Computed values

Q: What does GFN1-xTB (tight binding) give for Al5InAs5P (space group Cm)?
A: The compression modulus is 66 GPa.

Task: estimate the PBE+D3(BJ) result for the (010) surface of GaAlS3 (space group Cm) (7.2 Å film).
Answer: ionization energy 5.38 eV

Task: estimate the GGA-PBE result for the point defect Al_Ge in α-germanium monotelluride (space group R3m, no. 160) (1 in 16) (remark: doubtful: it includes the strain energy of another functional's geometry).
Answer: ΔE_sub 0.00 eV

Q: What does GGA-PBEsol give for the point defect O_N in ordered Ta0.5Nb0.5N (space group P-6m2, no. 187) (1 in 24)?
A: The ΔE_sub is -0.49 eV.

Q: What does GGA-PBE give for the neutral point defect Vac_V in wolframite-type indium vanadate (24-atom cell)?
A: The calculated largest spacing between adjacent energy levels near the Fermi level is 0.753 eV and the calculated electronic gap between occupied and empty levels is 0.000 eV.

Task: estimate the PET-MAD-S 1.6+D3(BJ) (machine-learned potential) result for the (010) surface of Ga5AlP6 (space group Cm) (11.5 Å film).
Answer: surface energy per unit area 1.03 J/m²

Task: estimate the r2SCANh result for ordered Mg0.5Zn0.5Te (space group P3m1, no. 156) (under -0.8% of biaxial strain in the (0001) plane).
Answer: calculated largest spacing between adjacent energy levels near the Fermi level 2.467 eV and calculated electronic gap between occupied and empty levels 2.467 eV

Q: What does r²SCAN give for the point defect Fe_Al in ordered Al0.25In0.75N (space group P-43m, no. 215) (1 in 4)?
A: The ΔE_sub is 3.25 eV.

Task: estimate the GGA-PBE result for V2CoNiGe2 (space group P-4m2, no. 115) (remark: doubtful).
Answer: density of electronic states g(E) within roughly 0.4 eV on either side of the Fermi level 0.720 states/eV per atom and spin polarization around the Fermi energy 58.85 %

Q: What does PBE+D3(BJ) give for ordered Al1.5In0.5BN3 (space group P1, no. 1) (remark: doubtful: it includes the strain energy of another functional's geometry)?
A: The formation energy per atom is -1.02 eV per atom.

Task: estimate the GGA-PBE result for the (100) facet of magnesium metasilicate (MgSiO3) (space group C2/m, no. 12) (5.2 Å film) (remark: doubtful: it includes the strain energy of another functional's geometry).
Answer: surface energy per unit area 0.80 J/m²

Task: estimate the GGA-PBEsol result for Nb2Cd3P4 (space group P-43m, no. 215).
Answer: formation energy per atom -0.03 eV per atom

Q: What does PBE0@PBE give for the (100) facet of hafnia (HfO2) (space group P42/nmc, no. 137) (8.9 Å film)?
A: The calculated Eg is 5.64 eV.
In the lab, bulk HfO2 (amorphous) shows a band gap of 5.7 eV (electron energy loss spectroscopy).

Task: estimate the PET-OMAD-S (machine-learned potential) result for TiNbN2 (space group I41/amd, no. 141).
Answer: mean atomic volume 9.9 A^3/atom

Q: What does GGA-PBEsol give for the (100) surface of PtNiSi2 (space group Pmn21) (3.5 Å film)?
A: The E_vac − EF is 4.71 eV.

Q: What does LDA give for Rb2TeBr3Cl3 (space group Fmm2, no. 42)?
A: The ⟨dNN⟩ for Br is 2.673 Å.

Q: What does GGA-PBE give for the (001) surface of orthorhombic PtSi (space group Pnma) (14.8 Å film) (remark: doubtful: it includes the strain energy of another functional's geometry)?
A: The surface energy per unit area is 1.41 J/m².

Q: What does MACE-MPA-0 (machine-learned potential) give for ordered PdSi0.5Ge0.5 (space group Pmc21, no. 26)?
A: The G_Hill is 49.78 GPa, the VRH Young's modulus is 131.6 GPa, the maximum zone-centre vibrational frequency of the computational cell is 298.0 cm⁻¹, the mixing enthalpy with respect to Pnma PdSi and Pnma PdGe is 14.11 meV/atom, the polycrystalline Poisson's ratio ν (Hill average) is 0.322 and the aggregate compressional wave velocity VP is 4.758 km s⁻¹.

Task: estimate the GGA-PBE result for Na3SbSeS3 (space group R3m, no. 160).
Answer: mean high-frequency relative permittivity 4.978 and direction-averaged n(0) 2.231

Q: What does GGA-PBEsol give for the (10-10) surface of ZnNiTe2 (space group P-3m1) (14.6 Å film)?
A: The E_vac − EF is 4.81 eV.

Q: What does GGA-PBE give for a (100)-oriented film of Au5Ag (about 14 Å thick ({111} on the underlying cubic axes), with Pt for the outermost Au) (remark: doubtful)?
A: The density of electronic states g(E) within roughly 0.2 eV on either side of the Fermi level is 0.567 states/eV per atom.

Task: estimate the GGA-PBEsol result for YSc3In2P2N4 (space group C2/m, no. 12).
Answer: ρ 5.322 g/cm³, average nearest-neighbor distance 2.285 Å, cell parameter a 10.92 Å, lattice parameter b 5.220 Å, cell length c 6.559 Å and lattice parameter β (conventional cell) 107.5 deg

Q: What does GGA-PBEsol give for the point defect B_Si (site 2 of 4) in SnSi2Ge3 (space group P3m1, no. 156) (1 in 12)?
A: The calculated electronic gap between occupied and empty levels is 0.000 eV.

Q: What does GGA-PBE give for RuCuAl4(100) (space group P21/m, no. 11) (4.1 Å film)?
A: The density of electronic states g(E) within roughly 0.2 eV on either side of the Fermi level is 0.746 states/eV per atom.